{"compound": "free-standing (001) slab of polar orthorhombic (Pca21) ZrO₂ with 6 cation layers", "system": "polar axis: c, cell: 1×2 (53 Å²), adsorbates per cell: 2 OH⁻ on the positive face and 2 H⁺ on the negative, doping per cell: 1 Hf_Zr, dopant position: outermost cation layer of the negative face", "method": "LDA on r2SCAN+rVV10 geometries", "remark": "the same calculation in r2SCAN+rVV10 missed its lab check", "segregation energy from the film's middle (negative if favorable) [eV per Hf]": 0.020}